HfInAgS₃ (Cmcm) / hybrid DFT (HSE06) / computed band gap 1.33 eV
(010) Ga₂Ni₄La₃ surface (C2/m), 4.2 Å film / vdW-DF2 / WF 3.24 eV
Nb9Te16Se2 (Cm), far pair / hybrid DFT (HSE06) / density of states within about 0.4 eV of the Fermi energy 0.343 states/eV per atom
Be3Nb (R-3m), neutral Nb vacancy (16-fold site), 48-atom cell / r2SCAN-L / density of states within about 0.4 eV of the Fermi energy 0.352 states/eV per atom
NbCu₃Se₃Te (R3m), Se_{Te} (q = 0), 32-atom cell / optB88-vdW / computed widest DOS gap near the Fermi level E_F 1.189 eV / computed energy gap between occupied and unoccupied states 1.189 eV
MgIn2VO6 (R3), neutral V-on-Mg antisite, 40-atom cell, from the pure elements / DFT (PBEsol) / formation enthalpy 1.32 eV
InSc₄C₂S (P6̄m2), S_{In} (q = 0), 32-atom cell, from the pure elements / DFT (PBEsol) / formation enthalpy -1.19 eV
In₂AgMg₉ (P4/mmm), Sn_{In}, 1 in 8 / DFT (r2SCAN) / ΔE_sub -0.13 eV